Calculated properties

With RPBE on rescaled r²SCAN geometries, we obtain for the P interstitial in Ni3Al (space group Pm-3m) (under 1 bar each of PH3 and H2, if no compound forms) (remark: not checked against measurements; run without spin, though r2SCAN would give the crystal moments) a log10 of the solubility in P atoms per host atom (100 °C) of -4.7 and a log10 of the solubility in P atoms per host atom (400 °C) of -2.8. With HSE06 ΔSCF on r²SCAN+rVV10 geometries, we obtain for an O atom (in C5H7O2; bonded to C, and to 2 Y of the surface) of reacted acetylacetone (enol) (split into C5H7O2 (on Y) and H (on O)) on surface-hydroxylated bixbyite-structured Y2O3(111) bearing 3.1 bridge-bonded OH per nm² (coverage 0.52 per nm²) (remark: its lab check passed, but had no case like this; other products may be lower) a core-level O 1s binding energy (from the vacuum level of the adsorbate-free surface, calibrated to one measured line) of 535.68 eV and a core-level O 1s binding-energy shift (relative to the substrate's own line) of 2.87 eV. Calculations on Cd_Zn at an (a+c)-type threading mixed dislocation in ZnO (space group P63mc) (Burgers vector 1/3⟨11-23⟩, line along [0001], glide plane (1-100), lowest core structure found, one defect per 10.4 Å of line) with HSE06 on r²SCAN geometries (remark: the same calculation in r2SCAN missed its lab check in Si; may not be converged with the cell's size) yield a binding energy to the dislocation (positive if they attract, charge 0) of 0.58 eV. Calculations on the etch step *TaOCl + *Cl → TaOCl2(g) (the Ta is an adatom, and takes Cl from the terrace) on Ta(110) with a terrace Cl density of 3.3 per nm² (1.23 nm² cell) with r²SCAN+rVV10 yield a Bader charge of the reacting Cl atom at the transition state of -0.71 e. Calculations on AlSb (F-43m) with O on 1.56% of the Sb sites (2.7×10²⁰ cm⁻³) (periodic array of neutral dopants, at the undoped r2SCAN+rVV10 lattice, site symmetry 3m, no spin-orbit coupling) with r2SCAN (remark: not checked against measurements) yield a shift on doping of the lowest level into which the valence band edge splits (majority spin) of -0.068 eV, a spectral weight of the lowest level into which the valence band edge splits (majority spin) of 14 %, a shift on doping of the second-lowest level into which the valence band edge splits (majority spin) of -0.020 eV, a spectral weight of the second-lowest level into which the valence band edge splits (majority spin) of 62 %, a shift on doping of the third-lowest level into which the valence band edge splits (majority spin) of 0.054 eV and a spectral weight of the third-lowest level into which the valence band edge splits (majority spin) of 17 %. Calculations on O on P's site next to a vacancy of In in zinc-blende InP (space group F-43m) (charge -1, spin 1/2, about Cs symmetry, nucleus: P with 4 In at 2.56 to 2.58 Å, 4.06 Å from the atom with the most spin, mean of 2 alike) with PBEsol on HSE06 geometries (remark: the isotropic part lacks core polarization; in a test radical the isotropic part was over 25% off the all-electron value) yield an isotropic ³¹P hyperfine coupling a of 28.9 MHz and an axial ³¹P hyperfine coupling b (A∥ = a + 2b) of 17.2 MHz. With r2SCAN, we obtain for a freestanding 1.69-nm-thick (110)-oriented thin film of Al2Sc (space group Fd-3m) (13 atomic layers, both faces Al-terminated, 300 K, current along [1-10]) (remark: not checked against measurements) a ballistic conductance per width (Fermi level shifted by -0.2 eV) of 11.6 G₀/nm, a ballistic conductance per width (Fermi level shifted by -0.1 eV) of 10.3 G₀/nm, a ballistic conductance per width (Fermi level shifted by +0.1 eV) of 8.94 G₀/nm and a ballistic conductance per width (Fermi level shifted by +0.2 eV) of 8.52 G₀/nm. With harmonic transition-state theory on r²SCAN+rVV10//rev-vdW-DF2, we obtain for CH3Cl* dissociation to CH3* and Cl* on Mo/Si-terminated t-MoSi2(110) (remark: the same calculation in rev-vdW-DF2 missed its lab check on barriers) a log10 of the forward rate constant in s⁻¹ (200 °C) of 7.8, a log10 of the forward rate constant in s⁻¹ (300 °C) of 8.9, a log10 of the forward rate constant in s⁻¹ (400 °C) of 9.8, a log10 of the backward rate constant in s⁻¹ (300 °C, per site at unit coverages) of -1.2 and a log10 of the reaction probability per collision from the gas (300 °C) of -0.2. With HSE06-D3(BJ)//r²SCAN+rVV10, we obtain for the ligand transfer F* + SiCl2(CH3)2 → Cl* + SiFCl(CH3)2, which hands Cl to a top Hf atom (originally bonded to 6 F) on HfF4(-111) (1.78 nm² cell) (remark: not checked against measurements) an energy of the most strongly bound state found (relative to the separated reactants) of -0.96 eV and a reaction energy (from the most strongly bound state found to the separated products) of 0.71 eV. Calculations on Au at the In position in bixbyite In2O3 (charge +1, spin 1/2, on the In site with 6 O at a mean 2.18 Å, about Ci symmetry, nucleus: In with 6 O at 2.13 to 2.23 Å, 3.87 Å from the atom with the most spin, mean of 2 alike) with DD-PBE0 on HSE06 geometries (remark: this charge is never the stable one; the sign means little, as η is near 1) yield a quadrupole coupling eQVzz/h of ¹¹⁵In of -108 MHz. Calculations on the reaction SiHCl2* → SiCl2* + H* (decomposition of an adsorbed fragment; the group's H moves to a surface Ge atom that is two bonds from its site) at the two atoms of one dimer (Ge-SiHCl2 and Ge-H) on otherwise adsorbate-free Si(001)-(2×1) capped by one monolayer of Ge (2.36 nm² cell) with RPBE//r²SCAN+rVV10 (remark: not checked against measurements; a bare dimer is flat rather than buckled in some state; the reference surface relaxed to a lower form) yield a reaction energy of 1.00 eV and a reaction energy (to the product, at the best site found) of -0.15 eV. Calculations on the reaction Mg-O + NH3 → Mg-NH2 + H-O of one molecule with one Mg-O bond in glassy CaMgSi2O6 (at one 1.99 Å bond picked as typical, with the attacked Mg bonded to 5 O, and the leaving O to 1 Si, 1 Mg and 1 Ca at angles of 101° and 114° to the bond, before the molecule comes) with r²SCAN+rVV10 (remark: a learned potential made the glass) yield a Bader charge of the attacked Mg of 1.69 e and a Bader charge of the leaving O of -1.61 e. Calculations on a N–Zn defect pair (N_O–Zn_Ga) in InGaZnO4 (space group P2/m) (with its cations ordered, on the O site with 2 Ga + 2 Zn neighbours at a mean 1.99 Å, net spin 2 μB at charge +2 and 1 μB at charge +1, in a metastable form at charge +1) with r²SCAN + one-dimensional multiphonon theory with HSE06 coupling (remark: one charge is never the lowest (negative U); depends on where the coupling is taken; such values missed their lab check badly, and real capture can be far faster) yield a direct multiphonon capture cross-section at 300 K (hole capture at charge +1) of 1.5e-20 cm². Calculations on the reaction HI* → H* + I* on Ru(0001) precovered with 1.3 hfac per nm² (1.59 nm² cell, hfac: hexafluoroacetylacetonate) with RPBE//rev-vdW-DF2 (remark: the saddle is mainly another motion than the bond's breaking) yield an activation barrier from the adsorbed reactant of 0.12 eV and a reverse activation barrier from the separately adsorbed products of 2.27 eV. Calculations on gaseous CrO2(NH2)2 (name: diamidodioxochromium) with G0W0@ωB97X-D3(BJ)//ωB97X-D3(BJ) (remark: not checked against measurements; a structure keeps a stray imaginary mode) yield a binding energy of occupied level 7 (counted from the highest, with levels of like energy grouped) of 14.1 eV, a binding energy of occupied level 8 (counted from the highest, with levels of like energy grouped) of 14.5 eV, a binding energy of occupied level 9 (counted from the highest, with levels of like energy grouped) of 14.8 eV, a binding energy of occupied level 10 (counted from the highest, with levels of like energy grouped) of 17.2 eV, a binding energy of occupied level 11 (counted from the highest, with levels of like energy grouped) of 26.6 eV and a binding energy of occupied level 12 (counted from the highest, with levels of like energy grouped) of 28.5 eV. With r²SCAN+rVV10, we obtain for an Al atom (in AlCl; bonded to Cl, and to 3 N of the surface) of reacted AlCl3 (split into AlCl (on N) and 2 × Cl (on Si)) on pristine (10-10) facet of β-phase Si3N4 (coverage 0.76 per nm²) (remark: other products may be lower) a bond length Al-Cl of 2.07 Å, a shortest bond length Al-N (to the surface) of 1.82 Å, a longest bond length Al-N (to the surface) of 2.20 Å and a height above the adsorbate-free surface's top heavy atom of 1.1 Å.